Simulation summary

2H-AlN, Ti at the Al position complexed with O at the N position (TiAl–ON), charge +1, spin 1/2, about Cs symmetry, nucleus: Al with 4 N at 1.87 to 1.90 Å, 3.16 Å from the atom with the most spin, mean of 2 alike by DD-PBE0 on HSE06 geometries (remark: the isotropic part lacks core polarization) => ²⁷Al isotropic hyperfine coupling constant 11.6 MHz, ²⁷Al dipolar hyperfine coupling b (A_∥ = a_iso + 2b) 1.03 MHz